Computed values

A selenium-on-aluminum antisite (Se_{Al}) in Ag2Al2Te3Se (C2, no. 5) was studied in r²SCAN+rVV10 with HSE06 band edges, where its ε(0/−) − E_v equals 0.85 eV, its E_c − ε(0/−) equals 1.22 eV, its ε(−/2−) − E_v equals 1.66 eV, its E_c − ε(−/2−) equals 0.41 eV, its ε(2−/3−) − E_v equals 1.69 eV and its E_c − ε(2−/3−) equals 0.38 eV.
Within HSE06, Si vacancy in AgGaSiSe4 (I-4) (remark: further charges may be stable) is found to have an ε(2+/0) − E_v of 0.79 eV, an E_c − ε(2+/0) of 1.86 eV, an ε(0/−) − E_v of 1.48 eV, an E_c − ε(0/−) of 1.17 eV, an ε(−/2−) − E_v of 1.89 eV and an E_c − ε(−/2−) of 0.75 eV.
Within HSE06, hydrogen in an interstitial position (H_{i}) in alpha-CaF2 is found to have a net spin magnetic moment m_s at defect charge +1 of 0 Bohr magnetons and a net spin magnetic moment m_s at defect charge -1 of 0 Bohr magnetons.
Within r2SCAN, a (010) slab of Sc5SbS4 (Immm, no. 71) (Sc5SbS4-terminated, with Sc5SbS4 beneath) is found to have a surface energy per unit area of 0.52 J/m2.
Within r2SCAN, a randomly mixed alloy of Co0.5Cr0.5Si (P213, no. 198) is found to have a cell volume per atom of 11.4 Å³ per atom.
Within r2SCAN, a (14-50) slab of Sc3GaO6 (R-3, no. 148) (O-terminated, with Sc3O5 beneath, from the bulk band edges) is found to have a valence band maximum below the vacuum level of 6.33 eV.
A neutral tin vacancy defect (Vac_{Sn}) in CaRhSn2 (Cmcm, no. 63) (Sn-rich) was studied in r2SCAN, where its ΔE_f without atomic relaxation equals 1.99 eV and its variation of the total magnetic moment equals 0.0 Bohr magnetons.
A (110) slab of α-NiMoO4 (terminated by 2 O, with NiO beneath) was studied in r²SCAN+U, where its on-site magnetic moment μ of the outermost Ni atoms equals 1.69 Bohr magnetons.
Within r²SCAN+rVV10, a (11-20) slab of Mn3SbTe3 (P63/m, no. 176) (terminated by Mn (out of MnTe), with Te (out of MnTe), Te (out of MnTe), Te, Mn (out of MnTe) and Mn beneath) is found to have a work function of 5.07 eV.
Within HSE06, a zinc–hydrogen defect pair (Zn_{In}–H_{i}) in zincblende InP is found to have a pair binding energy for Zn_{In}^- + H_{i}^+ → (Zn_{In}-H_{i})^0 (positive if bound) of 0.87 eV.
Within HSE06, a randomly mixed alloy of GeSe1.938O0.062 (I-42d, no. 122) is found to have a calculated electronic band gap E_g with SOC included of 2.37 eV and a calculated min. direct gap of 2.71 eV.
Within HSE06, a sulfur–tellurium defect pair (S_{P}–Te_{P}) in cubic GaP (remark: the host may rearrange around S_P–Te_P(0)) is found to have a pair binding energy for E_F at the CBM (positive if bound) of 0.83 eV and a pair binding energy for neutral pair from neutral constituents (positive if bound) of 0.83 eV.